Simulation summary

When V₅Se₂S₂ [C2/m] (+1.2% (001) biaxial strain) is calculated with PET-OMat-S (machine-learned potential), the E_strain is 2.703 meV per atom and the average in-plane stress (σ_xx + σ_yy)/2 (tensile > 0) is 2.385 GPa.
When Lu₃CuO₆ [P-1] (uniaxial [010] strain of +1.5%) is calculated with r²SCAN, the E_strain is 2.348 meV per atom and the σ (uniaxial, tension positive) is 4.458 GPa.
When RuRhCo₆ [Pmm2] (-1% (001) biaxial strain) is calculated with PET-OMat-S (machine-learned potential), the E_strain is 2.757 meV per atom and the average in-plane stress (σ_xx + σ_yy)/2 (tensile > 0) is -3.803 GPa.
We ran LDA on SnS2 [R-3m] (+2.4% uniaxial strain along [1-100]) and found that its E_strain is 4.471 meV per atom and its σ (uniaxial, tension positive) is 2.647 GPa.
When Si₅Ge₄Sn [Imm2] (uniaxial [001] strain of +1.2%) is calculated with PBEsol, the E_strain is 0.933 meV per atom and the σ (uniaxial, tension positive) is 1.180 GPa.
When Ta7Ni [Im-3m] (+0.75% biaxial strain in the (110) plane) is calculated with EAM (force field), the E_strain is 1.610 meV per atom and the average in-plane stress (σ_xx + σ_yy)/2 (tensile > 0) is 1.975 GPa.
When CsHgNO3Cl2 [P63/mmc] (+0.5% biaxial strain in the (10-10) plane) is calculated with MACE-MPA-0 (machine-learned potential), the E_strain is -2.444 meV per atom and the average in-plane stress (σ_xx + σ_yy)/2 (tensile > 0) is 0.136 GPa.
We ran r²SCAN on PbTiAs₂O₈ [C2/m] (+4.5% (010) biaxial strain, out-of-plane dimension fixed) and found that its E_strain is 19.13 meV per atom and its average in-plane stress (σ_xx + σ_yy)/2 (tensile > 0) is 4.838 GPa.
When Rb₄SiO₄ [P-1] (uniaxial [100] strain of -2%) is calculated with MACE-MPA-0 (machine-learned potential), the E_strain is 1.251 meV per atom and the σ (uniaxial, tension positive) is -0.977 GPa.
We ran PET-OMAD-S (machine-learned potential) on MgCdGe [F-43m] ([111] axis strained by +2.25%, remaining dimensions unchanged) and found that its E_strain is 2.850 meV per atom and its σ (uniaxial, tension positive) is 1.875 GPa.
When PbFCl-type LaSF (-0.5% (001) biaxial strain) is calculated with PET-MAD-S 1.6 (machine-learned potential), the E_strain is 0.449 meV per atom and the average in-plane stress (σ_xx + σ_yy)/2 (tensile > 0) is -0.762 GPa.
When ilmenite CdSnO₃ [R-3] (uniaxial [11-20] strain of +2%) is calculated with LDA, the E_strain is 2.845 meV per atom and the σ (uniaxial, tension positive) is 3.640 GPa.